First-principles data

La₂Pd₃Zn₆ (P6̄2m, hexagonal) was studied in r²SCAN, where its shortest Zn–Zn bond length equals 2.52 Å, its shortest Pd–Zn bond length equals 2.56 Å and its shortest La–Pd bond length equals 3.13 Å.

Rb4PtO4 (C2/m) was studied in r²SCAN, where its mean net atomic charge of Rb from Bader analysis equals 0.83 e, its mean net atomic charge of Pt from Bader analysis equals 1.17 e and its mean net atomic charge of O from Bader analysis equals -1.12 e.

Tl₂CaF₈ (C2/m, monoclinic) was studied in HSE06, where its theoretical bandgap equals 4.85 eV.

Within HSE06, CsKCoBr₄ (P2₁/m, monoclinic) is found to have a theoretical minimum direct band gap of 4.20 eV.

CaLa₂Rh₂ (P4/mbm, tetragonal) was studied in r²SCAN, where its heat of formation equals -0.58 eV per atom.

Y2O2(O2) (C2/m) was studied in HSE06, where its theoretical minimum direct band gap equals 5.91 eV and its theoretical band-gap energy (incl. SOC) equals 5.74 eV.

Within r²SCAN, Mg₂Ir₃Si (R3̄m, rhombohedral) is found to have an electronic DOS at the Fermi energy of 0.74 per eV per atom.

Ti₂Au₆Zn (C2/m, monoclinic) was studied in r²SCAN, where its mean net atomic charge of Ti from Bader analysis equals 1.60 e, its mean net atomic charge of Au from Bader analysis equals -0.64 e and its mean net atomic charge of Zn from Bader analysis equals 0.64 e.

Within r²SCAN, CoNiRhPt (I-4m2) is found to have a volume-normalized absorption cross section of a small nanosphere in water (400–700 nm) of 11 μm²/μm³ and a volume-normalized absorption cross section of a small nanosphere in water (700–1350 nm) of 3.3 μm²/μm³.

YbNi₄Au (F4̄3m, cubic) was studied in r²SCAN, where its CIELAB lightness L* equals 84, its CIELAB a* equals -1, its b* equals 4 and its CIELAB chroma equals 4.

Within r²SCAN, ZrNbSi₂ (Pmc2₁, orthorhombic) is found to have an ε2 at 0.5 eV excluding the intraband (Drude) term of 80, an ε2 at 0.75 eV excluding the intraband (Drude) term of 36, an ε2 at 1 eV excluding the intraband (Drude) term of 25, an ε2 at 1.25 eV excluding the intraband (Drude) term of 28, an ε2 at 1.5 eV excluding the intraband (Drude) term of 27 and an ε2 at 2 eV excluding the intraband (Drude) term of 18.

Within r²SCAN, ZrTiNi₂Sn₂ (Pm, monoclinic) is found to have an elastic stiffness C11 of 235 GPa, an elastic stiffness C12 of 89.8 GPa, an elastic stiffness C13 of 76.0 GPa, an elastic stiffness C22 of 236 GPa, an elastic stiffness C23 of 75.2 GPa and an elastic stiffness C33 of 250 GPa.

Within r²SCAN, ordered Mg₀.₅Zn₀.₅Ga (P4/mmm, tetragonal) is found to have an unscreened plasma frequency of 10.48 eV, a root mean square (RMS) electron velocity on the Fermi surface of 15.5 ×10⁵ m/s, a resistivity–mean free path product (ρλ) of 7.13 ×10⁻¹⁶ Ω m², a smallest intraband plasma frequency of 9.93 eV, a highest plasma frequency ωp in any direction of 10.75 eV and a ρλ along the most favorable axis of 6.81 ×10⁻¹⁶ Ω m².

Within r2SCAN+U, MnMoF₅ (C2/c, monoclinic) is found to have a magnetic moment on the manganese atom of 4.16 μB and a magnetic moment on the molybdenum atom of -1.70 μB.

MgV₃O₈ (Cm, monoclinic) was studied in HSE06, where its theoretical minimum direct band gap equals 1.94 eV.

Within r2SCAN+rVV10, Sr3PoSe2 (P-3m1) is found to have a me* (DOS) of 0.97 m_0, a NC (300 K) of 2.4e+19 cm^-3, a ΔE to next CB of 1.41 eV, an effective mass of holes of 0.89 m_0, a valence-band density-of-states effective mass of 1.5 m_0 and an effective density of states at the valence band edge at 300 K of 4.6e+19 cm^-3.